Q: What does DD-PBE0 on HSE06 geometries give for the C<sub>O</sub>–Y<sub>Zr</sub> complex in monoclinic zirconium(IV) oxide (charge 0, spin 1/2, on the O site with 3 Zr at a mean 2.09 Å, about C1 symmetry, nucleus: Zr with 7 O at 2.07 to 2.26 Å, 3.12 Å from the atom with the most spin)?
A: The quadrupole interaction constant eQV_zz/h for zirconium-91 is -40.3 MHz and the Voronoi atomic spin population ρ is 0.009 electrons.

Task: estimate the harmonic transition-state theory on RPBE//rev-vdW-DF2 result for the reaction Ru(cyclo[C(CH2CH2)CHCHCHCH])(EtCp)* → Ru(EtCp)* + cyclo[C(CH2CH2)CHCHCHCH]* on Al/Ru-terminated RuAl(110).
Answer: log₁₀(k_−1/s⁻¹), reverse step, per site with θ = 1 for each reacting adsorbate, T = 300 °C 0.4

Task: estimate the LDA result for orthorhombic antipolar HfO<sub>2</sub> (space group No. 61, Pbca) containing erbium on 6.25% of its cation sites and charge-balancing oxygen vacancies on 1.56% of its O sites (in-plane lattice fixed to the polar phase's (111) plane at 0% biaxial strain, most stable orientation of this phase, one Hf<sub>30</sub>Er<sub>2</sub>O<sub>63</sub> special quasirandom structure) (remark: not checked against measurements).
Answer: energy relative to the polar orthorhombic Pca2_1 film -10.4 meV per formula unit

Q: What does RPBE-D3//r2SCAN+rVV10 give for Si<sub>2</sub>H<sub>6</sub> adsorbate on a bare m-HfO<sub>2</sub>(001) slab (molecular adsorption, coverage 0.95 nm⁻²) (remark: not checked against measurements; the surface is metastable, as it has a lower form; at best metastable, as a reacted form is lower in r2SCAN+rVV10; a bond of the surface opens)?
A: The adsorption energy, defined as E(adsorbate/surface) − E(surface) − E(free adsorbate) is -1.10 eV.

Q: What does ωB97X-D3(BJ) give for gaseous PH(NEtMe)2 (name: bis(ethylmethylamino)phosphine)?
A: The E<sub>ZPE</sub> is 6.377 eV.

Q: What does DD-PBE0 on r2SCAN geometries give for an extra Ir atom in amorphous ZnSnO3 (Fermi level at mid-gap) (remark: not checked against measurements; a learned potential made the glass)?
A: The equilibrium charge state is 3 e.

Q: What does BEEF-vdW on rescaled rev-vdW-DF2 geometries give for atomic O on the Ru(10-11) surface (1.5 O atoms/nm², most stable site) (remark: the same calculation in rev-vdW-DF2 missed its lab check on pure metals)?
A: The energy change on adsorbing one oxygen atom from gaseous H<sub>2</sub>O, leaving H<sub>2</sub> in the gas phase (negative if energy is released) is -0.47 eV.

Task: estimate the r2SCAN+rVV10//rev-vdW-DF2 result for the dissociation of adsorbed Ta(CH<sub>2</sub>)(CH<sub>3</sub>) to adsorbed Ta(CH<sub>3</sub>) and CH<sub>2</sub> on N-terminated ε-TaN(10-11) (remark: this method puts whole depositions too far uphill).
Answer: Δ<sub>r</sub>E for separately adsorbed species 0.20 eV

Q: What does r2SCAN+rVV10//rev-vdW-DF2 give for the surface reaction Rh(CH<sub>2</sub>CHCH<sub>2</sub>)(CO)<sub>2</sub>(ads) + O(ads) → Rh(CH<sub>2</sub>CHCH)(CO)<sub>2</sub>(ads) + OH(ads) on Rh(211) bearing 7.5 preadsorbed O per nm² (surface cell area 1.07 nm²) (remark: the same calculation in rev-vdW-DF2 missed its lab check on clean surfaces' barriers; the layer rearranges into a higher form than its reference, and a lower one may exist; the slab's lower magnetic state isn't used)?
A: The transition-state energy relative to the separately adsorbed reactants is 1.15 eV.

Q: What does RPBE-D3(0) on r2SCAN+rVV10 geometries give for single S atom + free-standing monolayer h-BN with a 6-atom, one-ring pore and 6 rim atoms each terminated by one H (remark: r2SCAN+rVV10 missed the one such barrier measured; bonds of the sheet break open; partly strain, at r2SCAN+rVV10's lattice constant)?
A: The energy at the translocation transition state referenced to the gas-phase atom is 0.62 eV and the energy at the highest point of the path through the sheet, relative to an adatom on the pristine sheet is 1.34 eV.

Task: estimate the HSE06 on r2SCAN geometries result for an O atom (bonded to 2 In, 1 Ga and 1 Zn; to 1 In, 1 Ga and 1 Zn without the defect; 3.39 Å from the defect) at an O vacancy (charge 0; the missing O was bonded to 1 In, 1 Ga and 1 Zn; nearest metals Ga at 1.7 Å, Zn at 1.9 Å, In at 2.4 Å, Zn at 3.0 Å and Zn at 3.5 Å) in amorphous In-Ga-Zn oxide (In:Ga:Zn = 4:2:3) (remark: such values missed their lab check; a learned potential made the glass).
Answer: C_Q(¹⁷O) -2.58 MHz

Task: estimate the DD-r2SCAN result for the N<sub>O</sub>–Si<sub>Ga</sub> complex in monoclinic indium gallium zinc oxide (InGaZnO<sub>4</sub>) (space group P2/m, #10) (cation-ordered structure, O site coordinated by 2 Ga + 2 Zn, average distance 2.03 Å, total magnetic moment 0 μB for q = +2 and 1 μB for q = +1, metastable configuration for q = +2).
Answer: mass-weighted atomic displacement between the relaxed +2 and +1 charge states 6.07 amu^½ Å and maximum ionic displacement between the +2 and +1 charge states 0.66 angstrom